Computed values

With PBEsol0, we obtain for LiH3N3C3O3Cl (space group R3m) a calculated band gap of 7.2 eV.
With r2SCANh, we obtain for BiCa2CdP (space group #36) (-0.75% [100] uniaxial strain) a calculated band gap of 1.0 eV.